We ran HSE06 on r²SCAN geometries on an O atom (bonded to 1 In, 1 Ga and 2 Zn; 3.73 Å from the defect) at an O vacancy holding one H (charge +1; as H on metal; the missing O was bonded to 2 In and 1 Zn; nearest metals In at 2.1 Å, In at 2.1 Å, Zn at 2.3 Å, Ga at 2.9 Å and Zn at 3.1 Å) in glassy InGaZnO4 (remark: such values missed their lab check; a learned potential made the glass; the structure isn't a minimum in HSE06) and found that its ¹⁷O NMR quadrupolar coupling parameter C_Q is 1.70 MHz.